Calculated properties

monoclinic RbKGe<sub>2</sub>H<sub>6</sub> (space group Pm, no. 6) | GAM | hole mass (harmonic mean over directions) 0.990 m_e
orthorhombic Hf<sub>5</sub>TaRu<sub>6</sub> (space group Immm, no. 71) | PBEsol | bulk modulus 222 GPa
rammelsbergite (NiAs2) (space group Pnnm), (100) surface, 9.5 Å film | LDA (remark: doubtful: it includes the strain energy of another functional's geometry) | surface energy 1.58 J/m2
tetragonal Au<sub>6</sub>In (space group P4/mmm, no. 123), Pb substituting for In (Pb<sub>In</sub>), sublattice concentration 1/4 | r²SCAN | density of states within about 0.4 eV of the Fermi level 0.293 states/eV per atom
chalcopyrite Ga<sub>2</sub>AsSb(1 1 0), thickness t = 8.4 Å | r²SCAN | surface energy 0.62 J/m2
tetragonal Ba<sub>2</sub>Au<sub>3</sub>Sn<sub>4</sub>Ge (space group P-4m2, no. 115), neutral vacant Sn site (Va<sub>Sn</sub>) (site 2 of 3), 30-atom simulation cell, with respect to the elemental phases | r²SCAN | formation energy 0.88 eV
Nb<sub>2</sub>Co, film with its surfaces parallel to the (101) planes, thickness ~10 Å, Mn replacing the outermost Co atoms | PBEsol | work function 4.23 eV
hexagonal ScSb(11-20) (space group P6<sub>3</sub>/mmc, no. 194), thickness t = 10.2 Å | mBEEF (remark: doubtful: it includes the strain energy of another functional's geometry) | surface energy 1.05 J/m2